DFT results

| Compound | Space group | Method | Result |
|---|---|---|---|
| cubic Hf3TiO8 | P-43m | PBE | ν (Hill average) 0.392; polycrystalline longitudinal elastic wave velocity v_l 5.694 km/s; transverse sound velocity v_t of the polycrystalline aggregate 2.396 km/s; Debye temperature derived from elastic moduli 364.3 K |
| orthorhombic Ta2Nb3C5 | Immm | MACE-MPA-0 (machine-learned potential) | lowest zone-center optical phonon frequency (negative if imaginary) 93.82 cm^-1 |